Relaxed structures from a DFT study of these cases:
- a 2-atom Nb cluster on bare cubic TaN(100), distorted
- a single Nb adatom on bare cubic TaN(100), distorted
- a 3-atom Nb cluster on bare cubic TaN(100), distorted
- a 4-atom Nb cluster on bare cubic TaN(100), distorted
- a 5-atom Nb cluster on bare cubic TaN(100), distorted
- a 6-atom Nb cluster on bare cubic TaN(100), distorted

They can include metastable forms and reference structures, such as a clean host or a free molecule. Learned potentials proposed many of the starting structures, and made any amorphous part.

A slab (N48Nb4Ta48, net moment 2.2 μB), relaxed in PBEsol with the first 32 atoms held:
100
Lattice="12.4087 0 0 0 12.4087 0 0 0 23.4" pbc="T T F"
N 0 0 2
N 3.102 0 2
N 6.204 0 2
N 9.307 0 2
Ta 1.551 1.551 2
Ta 4.653 1.551 2
Ta 7.755 1.551 2
Ta 10.858 1.551 2
N 0 3.102 2
N 3.102 3.102 2
N 6.204 3.102 2
N 9.307 3.102 2
Ta 1.551 4.653 2
Ta 4.653 4.653 2
Ta 7.755 4.653 2
Ta 10.858 4.653 2
N 0 6.204 2
N 3.102 6.204 2
N 6.204 6.204 2
N 9.307 6.204 2
Ta 1.551 7.755 2
Ta 4.653 7.755 2
Ta 7.755 7.755 2
Ta 10.858 7.755 2
N 0 9.306 2
N 3.102 9.306 2
N 6.204 9.306 2
N 9.307 9.306 2
Ta 1.551 10.858 2
Ta 4.653 10.858 2
Ta 7.755 10.858 2
Ta 10.858 10.858 2
Ta 0.144 0.009 4.141
N 4.643 1.385 4.115
N 10.847 1.387 4.111
N 1.564 1.739 4.111
N 7.774 1.726 4.128
Ta 3.262 3.113 4.146
Ta 9.467 3.108 4.144
N 1.563 4.489 4.128
N 7.766 4.478 4.119
N 4.636 4.823 4.116
N 10.847 4.834 4.118
Ta 9.158 6.215 4.146
N 4.635 7.596 4.113
N 10.833 7.584 4.114
N 1.578 7.931 4.114
N 7.752 7.924 4.111
Ta 9.469 9.312 4.135
N 1.539 10.686 4.101
N 7.756 10.697 4.134
N 4.653 11.042 4.116
N 10.864 11.017 4.078
Ta 9.152 12.398 4.15
Ta 2.955 0.004 4.17
Ta 6.332 0.007 4.216
Ta 6.084 3.099 4.189
Ta 12.282 3.112 4.201
Ta 0.104 6.222 4.22
Ta 2.949 6.206 4.154
Ta 6.31 6.194 4.196
Ta 3.257 9.322 4.156
Ta 6.088 9.321 4.188
Ta 12.257 9.284 4.174
Ta 1.547 1.55 6.192
Ta 4.697 1.549 6.204
Ta 7.646 1.523 6.228
Ta 10.949 1.639 6.245
Ta 10.922 4.628 6.207
Ta 1.493 4.684 6.217
Ta 4.709 4.659 6.21
Ta 7.682 4.7 6.206
Ta 7.61 7.626 6.242
Ta 1.535 7.657 6.214
Ta 4.693 7.735 6.2
N 9.243 9.255 6.238
Ta 1.582 10.933 6.237
Ta 4.675 10.871 6.204
Ta 10.946 7.663 6.32
Ta 7.591 10.938 6.326
Ta 10.971 10.916 6.331
N 9.289 0.042 6.357
N 0.05 0.068 6.397
N 3.118 3.117 6.434
N 9.3 3.116 6.389
N 9.295 6.175 6.403
N 0.094 9.277 6.426
N 3.115 9.29 6.414
N 3.107 0.027 6.501
N 3.105 6.178 6.472
N 6.184 9.296 6.506
N 6.124 0.028 6.631
N 0.048 3.111 6.597
N 6.207 3.108 6.576
N 0 6.163 6.633
N 6.145 6.171 6.683
Nb 9.325 9.376 8.269
Nb 9.722 11.884 8.43
Nb 11.876 9.701 8.487
Nb 10.462 10.481 10.491

A slab (N48Nb4Ta48), relaxed in PBEsol with the first 32 atoms held:
100
Lattice="12.4087 0 0 0 12.4087 0 0 0 23.4" pbc="T T F"
N 0 0 2
N 3.102 0 2
N 6.204 0 2
N 9.307 0 2
Ta 1.551 1.551 2
Ta 4.653 1.551 2
Ta 7.755 1.551 2
Ta 10.858 1.551 2
N 0 3.102 2
N 3.102 3.102 2
N 6.204 3.102 2
N 9.307 3.102 2
Ta 1.551 4.653 2
Ta 4.653 4.653 2
Ta 7.755 4.653 2
Ta 10.858 4.653 2
N 0 6.204 2
N 3.102 6.204 2
N 6.204 6.204 2
N 9.307 6.204 2
Ta 1.551 7.755 2
Ta 4.653 7.755 2
Ta 7.755 7.755 2
Ta 10.858 7.755 2
N 0 9.306 2
N 3.102 9.306 2
N 6.204 9.306 2
N 9.307 9.306 2
Ta 1.551 10.858 2
Ta 4.653 10.858 2
Ta 7.755 10.858 2
Ta 10.858 10.858 2
N 7.786 1.69 4.045
Ta 6.324 0 4.102
N 10.858 1.374 4.14
N 1.575 1.708 4.101
Ta 3.271 3.084 4.132
Ta 9.467 3.116 4.13
N 1.554 4.481 4.103
N 4.648 4.817 4.081
N 10.865 4.817 4.113
Ta 2.945 6.211 4.123
Ta 6.371 6.186 4.128
N 4.655 7.583 4.101
N 10.852 7.587 4.117
N 1.565 7.918 4.121
N 7.776 7.908 4.083
N 1.555 10.673 4.113
N 7.75 10.7 4.148
N 4.67 11.005 4.12
N 10.894 11.005 4.126
Ta 9.189 12.359 4.121
N 4.66 1.414 4.192
Ta 12.264 3.09 4.202
N 7.793 4.511 4.216
Ta 0.129 6.212 4.188
Ta 9.158 6.18 4.152
Ta 3.239 9.296 4.214
Ta 6.092 9.318 4.2
Ta 9.453 9.322 4.182
Ta 12.292 9.284 4.22
Ta 0.136 12.387 4.188
Ta 2.993 12.399 4.158
Ta 6.131 3.104 4.252
Ta 1.563 1.517 6.183
Ta 7.809 1.47 6.169
Ta 1.469 4.67 6.182
Ta 4.597 4.67 6.225
Ta 10.958 4.668 6.244
Ta 7.792 7.705 6.17
Ta 1.524 7.784 6.211
Ta 4.631 7.847 6.192
Ta 10.887 7.793 6.21
Ta 1.538 10.844 6.204
N 6.173 12.361 6.248
Ta 11.034 1.549 6.306
N 9.31 3.142 6.264
Ta 7.801 10.691 6.333
Ta 4.532 10.79 6.256
Ta 10.931 10.751 6.267
N 9.396 12.338 6.324
N 3.13 0.035 6.404
N 3.083 3.076 6.381
N 3.069 6.232 6.42
N 6.218 6.216 6.383
N 9.3 6.169 6.356
Ta 4.905 1.81 6.504
N 0.086 3.103 6.547
Ta 7.425 4.359 6.513
N 6.196 9.264 6.501
N 0.022 12.372 6.534
N 0.001 6.24 6.567
N 9.337 9.242 6.559
N 3.054 9.29 6.598
N 0.032 9.287 6.659
N 5.643 3.615 7.548
Nb 9.324 2.895 8.288
Nb 6.421 12.288 8.274
Nb 8.993 0.316 8.358
Nb 6.827 2.414 8.649

A slab (N48Nb4Ta48, net moment 2.5 μB), relaxed in r2SCAN+rVV10 with the first 32 atoms held:
100
Lattice="12.4087 0 0 0 12.4087 0 0 0 23.4" pbc="T T F"
N 0 0 2
N 3.102 0 2
N 6.204 0 2
N 9.307 0 2
Ta 1.551 1.551 2
Ta 4.653 1.551 2
Ta 7.755 1.551 2
Ta 10.858 1.551 2
N 0 3.102 2
N 3.102 3.102 2
N 6.204 3.102 2
N 9.307 3.102 2
Ta 1.551 4.653 2
Ta 4.653 4.653 2
Ta 7.755 4.653 2
Ta 10.858 4.653 2
N 0 6.204 2
N 3.102 6.204 2
N 6.204 6.204 2
N 9.307 6.204 2
Ta 1.551 7.755 2
Ta 4.653 7.755 2
Ta 7.755 7.755 2
Ta 10.858 7.755 2
N 0 9.306 2
N 3.102 9.306 2
N 6.204 9.306 2
N 9.307 9.306 2
Ta 1.551 10.858 2
Ta 4.653 10.858 2
Ta 7.755 10.858 2
Ta 10.858 10.858 2
N 4.706 1.366 4.134
N 1.546 1.727 4.109
N 7.739 1.712 4.087
Ta 9.474 3.084 4.109
N 1.584 4.456 4.131
N 7.773 4.481 4.145
N 4.599 4.845 4.107
N 10.834 4.821 4.136
Ta 2.905 6.212 4.142
Ta 9.13 6.193 4.118
N 4.629 7.575 4.148
N 10.86 7.556 4.121
N 1.567 7.945 4.117
Ta 9.482 9.29 4.12
N 1.582 10.68 4.13
N 7.801 10.656 4.15
N 4.655 11.029 4.077
N 10.859 11.021 4.143
Ta 6.409 12.372 4.084
Ta 9.158 12.394 4.138
Ta 2.953 0.004 4.167
N 10.876 1.373 4.16
Ta 3.283 3.091 4.187
Ta 6.042 3.136 4.162
Ta 0.145 6.187 4.185
N 7.772 7.917 4.162
Ta 3.275 9.3 4.195
Ta 6.091 9.306 4.247
Ta 0.147 12.401 4.221
Ta 12.275 3.104 4.253
Ta 6.302 6.189 4.276
Ta 12.296 9.303 4.253
Ta 1.514 1.554 6.213
N 9.289 3.126 6.235
Ta 1.524 4.625 6.216
Ta 1.471 7.787 6.22
Ta 4.705 7.752 6.248
Ta 10.953 7.837 6.221
Ta 1.505 10.811 6.236
N 6.148 12.397 6.211
Ta 7.771 1.514 6.295
Ta 4.505 1.561 6.293
Ta 11.018 1.613 6.341
Ta 10.999 4.576 6.293
Ta 4.724 4.666 6.285
Ta 7.667 4.775 6.325
N 9.317 6.214 6.344
Ta 7.66 7.658 6.251
Ta 4.628 10.729 6.256
Ta 10.996 10.736 6.291
N 9.375 12.36 6.311
N 6.203 3.055 6.355
N 3.076 6.206 6.41
N 9.311 9.273 6.397
Ta 7.695 10.748 6.365
N 3.087 3.137 6.492
N 3.092 9.253 6.535
N 3.081 12.368 6.451
N 12.392 6.197 6.565
N 6.223 9.242 6.63
N 0.007 12.393 6.567
N 0.113 3.103 6.7
N 6.126 6.231 6.72
N 0.055 9.284 6.804
Nb 6.327 0.01 8.251
Nb 9.175 2.95 8.294
Nb 8.976 0.315 8.355
Nb 6.588 2.678 8.403

A slab (N48Nb4Ta48, net moment 0.7 μB), relaxed in RPBE with the first 32 atoms held:
100
Lattice="12.4087 0 0 0 12.4087 0 0 0 23.4" pbc="T T F"
N 0 0 2
N 3.102 0 2
N 6.204 0 2
N 9.307 0 2
Ta 1.551 1.551 2
Ta 4.653 1.551 2
Ta 7.755 1.551 2
Ta 10.858 1.551 2
N 0 3.102 2
N 3.102 3.102 2
N 6.204 3.102 2
N 9.307 3.102 2
Ta 1.551 4.653 2
Ta 4.653 4.653 2
Ta 7.755 4.653 2
Ta 10.858 4.653 2
N 0 6.204 2
N 3.102 6.204 2
N 6.204 6.204 2
N 9.307 6.204 2
Ta 1.551 7.755 2
Ta 4.653 7.755 2
Ta 7.755 7.755 2
Ta 10.858 7.755 2
N 0 9.306 2
N 3.102 9.306 2
N 6.204 9.306 2
N 9.307 9.306 2
Ta 1.551 10.858 2
Ta 4.653 10.858 2
Ta 7.755 10.858 2
Ta 10.858 10.858 2
N 7.734 1.704 4.136
N 4.655 11.009 4.144
Ta 6.359 12.382 4.128
Ta 2.973 0.003 4.213
N 4.686 1.393 4.161
N 10.869 1.39 4.206
N 1.562 1.714 4.166
Ta 6.074 3.129 4.243
Ta 9.455 3.082 4.155
N 1.568 4.486 4.162
N 7.778 4.481 4.201
N 4.626 4.835 4.155
N 10.835 4.798 4.171
Ta 0.118 6.196 4.227
Ta 2.942 6.223 4.186
Ta 9.149 6.19 4.181
N 4.65 7.598 4.182
N 10.843 7.581 4.171
N 1.549 7.919 4.17
N 7.77 7.915 4.168
Ta 3.232 9.297 4.243
Ta 9.453 9.312 4.195
N 1.562 10.701 4.162
N 7.777 10.691 4.188
N 10.864 11.023 4.189
Ta 9.178 12.401 4.175
Ta 0.129 0.002 4.256
Ta 3.247 3.103 4.258
Ta 12.292 3.098 4.294
Ta 6.312 6.197 4.277
Ta 6.099 9.319 4.305
Ta 12.303 9.303 4.271
Ta 1.531 1.581 6.311
N 9.3 3.133 6.334
Ta 1.529 4.632 6.305
Ta 4.647 4.665 6.306
Ta 7.674 7.705 6.31
Ta 1.486 7.801 6.32
Ta 4.685 7.765 6.332
Ta 10.938 7.823 6.312
Ta 1.513 10.801 6.313
N 6.161 12.391 6.318
Ta 7.751 1.544 6.366
Ta 4.571 1.619 6.384
Ta 11.009 1.6 6.43
Ta 10.997 4.622 6.362
Ta 7.656 4.753 6.41
N 9.32 6.213 6.448
Ta 4.598 10.736 6.351
Ta 7.725 10.728 6.433
Ta 10.989 10.749 6.369
N 9.348 12.371 6.41
N 3.067 6.223 6.541
N 9.318 9.269 6.544
N 3.088 12.385 6.518
N 0.023 12.395 6.649
N 3.087 3.137 6.682
N 6.162 3.128 6.653
N 0.001 6.21 6.689
N 3.088 9.265 6.698
N 6.192 9.26 6.749
N 0.088 3.117 6.814
N 6.134 6.22 6.787
N 0.032 9.288 6.947
Nb 9.246 2.963 8.419
Nb 6.336 12.399 8.401
Nb 8.941 0.341 8.501
Nb 6.723 2.55 8.664

A slab (N48Nb4Ta48, net moment 4.4 μB), relaxed in r2SCAN+rVV10 with the first 32 atoms held:
100
Lattice="12.4087 0 0 0 12.4087 0 0 0 23.4" pbc="T T F"
N 0 0 2
N 3.102 0 2
N 6.204 0 2
N 9.307 0 2
Ta 1.551 1.551 2
Ta 4.653 1.551 2
Ta 7.755 1.551 2
Ta 10.858 1.551 2
N 0 3.102 2
N 3.102 3.102 2
N 6.204 3.102 2
N 9.307 3.102 2
Ta 1.551 4.653 2
Ta 4.653 4.653 2
Ta 7.755 4.653 2
Ta 10.858 4.653 2
N 0 6.204 2
N 3.102 6.204 2
N 6.204 6.204 2
N 9.307 6.204 2
Ta 1.551 7.755 2
Ta 4.653 7.755 2
Ta 7.755 7.755 2
Ta 10.858 7.755 2
N 0 9.306 2
N 3.102 9.306 2
N 6.204 9.306 2
N 9.307 9.306 2
Ta 1.551 10.858 2
Ta 4.653 10.858 2
Ta 7.755 10.858 2
Ta 10.858 10.858 2
N 4.626 1.361 4.108
N 10.843 1.373 4.125
N 1.594 1.749 4.144
Ta 3.298 3.113 4.137
Ta 9.489 3.112 4.126
N 1.57 4.479 4.135
N 7.77 4.453 4.132
N 4.627 4.836 4.13
Ta 9.135 6.2 4.13
N 4.625 7.575 4.105
N 10.807 7.567 4.117
N 1.582 7.943 4.112
N 7.758 7.924 4.131
Ta 9.476 9.312 4.136
N 1.529 10.66 4.08
N 7.743 10.684 4.141
N 4.657 11.046 4.143
N 10.879 11.017 4.079
Ta 9.141 12.389 4.128
Ta 0.168 0.012 4.151
N 7.79 1.724 4.153
Ta 6.078 3.092 4.198
N 10.852 4.836 4.158
Ta 2.925 6.206 4.151
Ta 6.313 6.188 4.23
Ta 3.285 9.319 4.153
Ta 6.075 9.313 4.215
Ta 12.239 9.268 4.169
Ta 2.933 12.395 4.186
Ta 6.335 0.002 4.264
Ta 12.291 3.108 4.255
Ta 0.099 6.229 4.265
Ta 4.711 1.55 6.207
Ta 7.621 1.496 6.25
Ta 1.523 1.575 6.211
Ta 10.943 4.606 6.242
Ta 1.477 4.685 6.237
Ta 4.736 4.689 6.229
Ta 7.658 4.732 6.223
Ta 1.536 7.636 6.213
Ta 4.72 7.723 6.204
N 9.242 9.263 6.245
Ta 4.692 10.884 6.228
Ta 1.572 10.955 6.245
N 9.297 0.047 6.33
Ta 10.982 1.67 6.272
Ta 7.6 7.625 6.271
Ta 10.964 7.676 6.345
N 0.033 0.071 6.404
N 3.132 3.121 6.414
N 9.307 3.116 6.362
N 9.305 6.18 6.379
N 0.119 9.273 6.418
N 3.124 9.292 6.392
Ta 10.958 10.899 6.372
Ta 7.59 10.958 6.351
N 3.1 0.04 6.508
N 3.105 6.17 6.472
N 6.197 9.305 6.539
N 6.221 3.112 6.596
N 6.106 0.028 6.718
N 0.072 3.12 6.713
N 12.398 6.167 6.701
N 6.144 6.182 6.801
Nb 9.341 9.384 8.3
Nb 9.728 11.907 8.441
Nb 11.898 9.719 8.494
Nb 10.454 10.507 10.554

A slab (N48Nb4Ta48, net moment 2.4 μB), relaxed in RPBE with the first 32 atoms held:
100
Lattice="12.4087 0 0 0 12.4087 0 0 0 23.4" pbc="T T F"
N 0 0 2
N 3.102 0 2
N 6.204 0 2
N 9.307 0 2
Ta 1.551 1.551 2
Ta 4.653 1.551 2
Ta 7.755 1.551 2
Ta 10.858 1.551 2
N 0 3.102 2
N 3.102 3.102 2
N 6.204 3.102 2
N 9.307 3.102 2
Ta 1.551 4.653 2
Ta 4.653 4.653 2
Ta 7.755 4.653 2
Ta 10.858 4.653 2
N 0 6.204 2
N 3.102 6.204 2
N 6.204 6.204 2
N 9.307 6.204 2
Ta 1.551 7.755 2
Ta 4.653 7.755 2
Ta 7.755 7.755 2
Ta 10.858 7.755 2
N 0 9.306 2
N 3.102 9.306 2
N 6.204 9.306 2
N 9.307 9.306 2
Ta 1.551 10.858 2
Ta 4.653 10.858 2
Ta 7.755 10.858 2
Ta 10.858 10.858 2
N 10.83 7.588 4.143
N 1.53 10.684 4.138
N 10.869 11.014 4.131
Ta 0.139 0.013 4.196
N 4.637 1.384 4.165
N 10.847 1.394 4.172
N 1.584 1.733 4.16
N 7.772 1.716 4.188
Ta 3.268 3.119 4.189
Ta 6.085 3.1 4.247
Ta 9.456 3.104 4.183
N 1.564 4.503 4.185
N 7.761 4.482 4.177
N 4.637 4.822 4.167
N 10.858 4.818 4.171
Ta 2.956 6.209 4.212
Ta 9.168 6.204 4.186
N 4.636 7.605 4.159
N 1.568 7.93 4.159
N 7.761 7.91 4.17
Ta 3.252 9.323 4.202
Ta 9.455 9.314 4.178
Ta 12.255 9.283 4.234
N 7.754 10.708 4.189
N 4.661 11.033 4.158
Ta 2.957 12.404 4.231
Ta 9.161 12.399 4.184
Ta 6.325 0.006 4.301
Ta 12.306 3.106 4.281
Ta 0.097 6.227 4.313
Ta 6.296 6.197 4.266
Ta 6.097 9.316 4.251
Ta 4.698 1.535 6.305
Ta 7.636 1.509 6.338
Ta 1.522 1.59 6.288
Ta 1.489 4.647 6.333
Ta 10.94 4.608 6.315
Ta 4.725 4.693 6.322
Ta 7.667 4.712 6.312
Ta 1.558 7.649 6.306
Ta 4.699 7.7 6.302
N 9.243 9.263 6.335
Ta 1.589 10.916 6.332
Ta 4.679 10.886 6.298
N 9.302 0.049 6.436
Ta 10.967 1.666 6.367
Ta 7.601 7.614 6.362
Ta 10.945 7.681 6.431
Ta 7.601 10.952 6.446
N 0.046 0.059 6.495
N 3.134 3.117 6.53
N 9.294 3.114 6.473
N 9.305 6.173 6.485
N 0.111 9.264 6.545
N 3.125 9.287 6.516
Ta 10.95 10.895 6.471
N 3.09 0.037 6.616
N 3.102 6.162 6.619
N 6.181 9.295 6.614
N 6.207 3.108 6.707
N 6.118 0.026 6.838
N 0.006 6.169 6.787
N 0.047 3.114 6.87
N 6.16 6.176 6.952
Nb 9.309 9.355 8.43
Nb 9.714 11.889 8.602
Nb 11.871 9.707 8.659
Nb 10.436 10.465 10.72

A slab (N48Nb5Ta48), relaxed in PBEsol with the first 32 atoms held:
101
Lattice="12.4087 0 0 0 12.4087 0 0 0 23.4" pbc="T T F"
N 0 0 2
N 3.102 0 2
N 6.204 0 2
N 9.307 0 2
Ta 1.551 1.551 2
Ta 4.653 1.551 2
Ta 7.755 1.551 2
Ta 10.858 1.551 2
N 0 3.102 2
N 3.102 3.102 2
N 6.204 3.102 2
N 9.307 3.102 2
Ta 1.551 4.653 2
Ta 4.653 4.653 2
Ta 7.755 4.653 2
Ta 10.858 4.653 2
N 0 6.204 2
N 3.102 6.204 2
N 6.204 6.204 2
N 9.307 6.204 2
Ta 1.551 7.755 2
Ta 4.653 7.755 2
Ta 7.755 7.755 2
Ta 10.858 7.755 2
N 0 9.306 2
N 3.102 9.306 2
N 6.204 9.306 2
N 9.307 9.306 2
Ta 1.551 10.858 2
Ta 4.653 10.858 2
Ta 7.755 10.858 2
Ta 10.858 10.858 2
N 4.658 1.399 4.078
N 10.831 1.4 4.117
N 1.56 1.725 4.129
N 7.751 1.716 4.138
Ta 3.243 3.13 4.127
Ta 6.039 3.115 4.101
N 1.532 4.495 4.13
N 7.733 4.499 4.115
N 10.87 4.822 4.123
N 4.639 7.592 4.126
N 10.847 7.586 4.122
N 1.574 7.919 4.133
N 7.79 7.918 4.107
Ta 3.269 9.322 4.146
Ta 6.073 9.282 4.131
Ta 9.465 9.31 4.148
N 1.546 10.705 4.146
N 7.766 10.685 4.107
N 4.671 11.007 4.144
N 10.868 11.032 4.107
Ta 2.95 12.395 4.117
Ta 6.349 12.402 4.146
Ta 0.14 0.021 4.191
Ta 9.159 0.003 4.208
Ta 9.424 3.118 4.177
Ta 12.27 3.107 4.175
N 4.668 4.823 4.157
Ta 0.134 6.215 4.214
Ta 2.976 6.194 4.205
Ta 6.323 6.213 4.191
Ta 9.178 6.201 4.193
Ta 12.284 9.297 4.155
Ta 10.855 1.542 6.208
N 6.235 3.129 6.24
Ta 7.836 4.744 6.244
Ta 10.852 4.683 6.219
Ta 7.765 7.694 6.198
Ta 10.874 7.724 6.207
Ta 7.825 10.88 6.228
Ta 10.838 10.885 6.193
N 3.106 12.382 6.206
Ta 1.402 1.527 6.296
Ta 7.866 1.511 6.313
Ta 4.62 1.557 6.264
N 3.038 3.126 6.317
Ta 1.476 4.752 6.266
Ta 1.471 7.683 6.268
Ta 4.693 7.793 6.294
N 3.039 9.355 6.265
Ta 1.38 10.894 6.333
N 6.236 0.012 6.352
Ta 4.611 4.763 6.373
N 6.342 9.266 6.383
Ta 4.816 10.736 6.409
N 9.327 3.123 6.486
N 12.381 3.126 6.506
N 6.209 6.22 6.528
N 3.086 6.266 6.503
N 9.328 9.286 6.467
N 12.349 9.302 6.465
N 12.305 0.015 6.564
N 9.335 6.228 6.605
N 9.348 12.405 6.574
N 12.362 6.206 6.668
Nb 3.188 12.358 8.231
Nb 3.476 2.774 8.338
Nb 6.042 3.015 8.259
Nb 3.224 9.68 8.255
Nb 5.798 0.381 8.373

A slab (N48Nb5Ta48), relaxed in PBEsol with the first 32 atoms held:
101
Lattice="12.4087 0 0 0 12.4087 0 0 0 23.4" pbc="T T F"
N 0 0 2
N 3.102 0 2
N 6.204 0 2
N 9.307 0 2
Ta 1.551 1.551 2
Ta 4.653 1.551 2
Ta 7.755 1.551 2
Ta 10.858 1.551 2
N 0 3.102 2
N 3.102 3.102 2
N 6.204 3.102 2
N 9.307 3.102 2
Ta 1.551 4.653 2
Ta 4.653 4.653 2
Ta 7.755 4.653 2
Ta 10.858 4.653 2
N 0 6.204 2
N 3.102 6.204 2
N 6.204 6.204 2
N 9.307 6.204 2
Ta 1.551 7.755 2
Ta 4.653 7.755 2
Ta 7.755 7.755 2
Ta 10.858 7.755 2
N 0 9.306 2
N 3.102 9.306 2
N 6.204 9.306 2
N 9.307 9.306 2
Ta 1.551 10.858 2
Ta 4.653 10.858 2
Ta 7.755 10.858 2
Ta 10.858 10.858 2
Ta 2.964 0.015 4.13
N 4.686 1.39 4.083
N 10.862 1.374 4.124
N 1.548 1.713 4.142
N 7.729 1.71 4.11
Ta 3.255 3.096 4.112
Ta 6.036 3.145 4.097
N 1.554 4.477 4.111
N 7.775 4.497 4.132
N 10.861 4.805 4.119
Ta 2.949 6.221 4.149
Ta 6.345 6.188 4.149
N 4.657 7.59 4.122
N 10.89 7.594 4.119
N 1.54 7.94 4.11
N 7.739 7.91 4.132
N 1.58 10.705 4.112
N 7.767 10.675 4.126
N 4.639 11.02 4.148
N 10.837 11.024 4.122
Ta 0.144 -0.001 4.189
Ta 9.423 3.085 4.188
Ta 12.281 3.09 4.208
N 4.629 4.828 4.152
Ta 0.146 6.202 4.169
Ta 9.177 6.221 4.168
Ta 3.26 9.313 4.186
Ta 6.067 9.305 4.209
Ta 9.428 9.287 4.196
Ta 12.279 9.326 4.167
Ta 6.353 12.382 4.161
Ta 9.165 12.401 4.177
Ta 10.861 1.559 6.213
N 6.242 3.133 6.195
Ta 10.861 4.64 6.208
Ta 1.484 4.715 6.233
Ta 1.54 7.784 6.197
Ta 10.841 7.793 6.208
Ta 1.449 10.844 6.242
Ta 7.804 10.821 6.241
Ta 10.856 10.839 6.215
Ta 1.417 1.531 6.318
Ta 7.893 1.494 6.277
Ta 4.653 1.593 6.261
N 3.007 3.083 6.328
Ta 7.928 4.738 6.333
N 6.205 6.165 6.266
Ta 4.625 7.81 6.276
Ta 7.84 7.758 6.274
Ta 4.703 10.745 6.331
N 3.093 12.381 6.261
Ta 4.444 4.759 6.392
N 3.004 6.283 6.423
N 6.228 12.402 6.37
N 9.345 3.101 6.506
N 12.393 3.117 6.545
N 9.423 6.24 6.518
N 12.395 6.246 6.504
N 3.068 9.323 6.496
N 6.259 9.257 6.494
N 9.352 12.371 6.533
N 12.338 12.387 6.528
N 9.323 9.314 6.607
N 12.393 9.297 6.572
Nb 6.145 3.192 8.211
Nb 3.253 0.127 8.283
Nb 6.029 5.832 8.253
Nb 5.761 0.425 8.38
Nb 3.506 2.776 8.362

A slab (N48Nb5Ta48), relaxed in PBEsol with the first 32 atoms held:
101
Lattice="12.4087 0 0 0 12.4087 0 0 0 23.4" pbc="T T F"
N 0 0 2
N 3.102 0 2
N 6.204 0 2
N 9.307 0 2
Ta 1.551 1.551 2
Ta 4.653 1.551 2
Ta 7.755 1.551 2
Ta 10.858 1.551 2
N 0 3.102 2
N 3.102 3.102 2
N 6.204 3.102 2
N 9.307 3.102 2
Ta 1.551 4.653 2
Ta 4.653 4.653 2
Ta 7.755 4.653 2
Ta 10.858 4.653 2
N 0 6.204 2
N 3.102 6.204 2
N 6.204 6.204 2
N 9.307 6.204 2
Ta 1.551 7.755 2
Ta 4.653 7.755 2
Ta 7.755 7.755 2
Ta 10.858 7.755 2
N 0 9.306 2
N 3.102 9.306 2
N 6.204 9.306 2
N 9.307 9.306 2
Ta 1.551 10.858 2
Ta 4.653 10.858 2
Ta 7.755 10.858 2
Ta 10.858 10.858 2
N 4.65 1.385 4.104
N 10.851 1.385 4.104
N 1.559 1.729 4.109
N 7.759 1.73 4.107
N 1.556 4.488 4.117
N 7.758 4.492 4.123
N 4.653 4.829 4.108
N 10.86 4.817 4.134
Ta 0.143 6.21 4.13
Ta 9.168 6.215 4.127
N 4.653 7.598 4.111
N 1.556 7.922 4.135
N 7.751 7.921 4.135
Ta 9.466 9.309 4.119
Ta 12.25 9.309 4.114
N 1.555 10.701 4.115
N 7.752 10.698 4.121
N 4.651 11.04 4.114
Ta 2.959 0.007 4.185
Ta 6.337 0.007 4.197
Ta 3.249 3.112 4.155
Ta 6.068 3.114 4.166
Ta 9.452 3.115 4.162
Ta 12.274 3.116 4.185
Ta 2.953 6.203 4.197
Ta 6.35 6.205 4.203
N 10.86 7.612 4.159
Ta 3.238 9.32 4.175
Ta 6.076 9.315 4.181
N 10.854 11.021 4.151
Ta 0.13 12.401 4.191
Ta 9.168 12.398 4.169
Ta 1.538 1.529 6.198
Ta 4.678 1.537 6.19
Ta 7.728 1.519 6.196
Ta 10.88 1.577 6.197
Ta 4.661 4.659 6.196
N 9.333 6.21 6.243
N 12.382 6.223 6.247
Ta 4.659 7.742 6.206
N 0.056 9.308 6.226
N 9.252 9.327 6.225
Ta 4.666 10.877 6.205
Ta 10.869 4.514 6.321
Ta 1.6 4.693 6.293
Ta 7.687 4.696 6.292
Ta 1.687 7.712 6.324
Ta 7.625 7.708 6.326
Ta 1.599 10.947 6.27
Ta 7.671 10.952 6.27
N 9.269 3.066 6.436
Ta 10.854 7.793 6.437
Ta 10.88 10.946 6.379
N 0.005 0.046 6.515
N 9.301 0.04 6.457
N 0.051 3.075 6.488
N 3.112 3.095 6.475
N 6.204 3.102 6.515
N 3.174 6.177 6.535
N 3.133 9.329 6.466
N 6.179 9.32 6.488
N 3.123 0.033 6.554
N 6.171 0.029 6.614
N 6.13 6.184 6.558
Nb 9.349 6.247 8.304
Nb 12.374 6.247 8.307
Nb 9.337 9.285 8.284
Nb 12.387 9.284 8.289
Nb 10.862 7.789 9.598
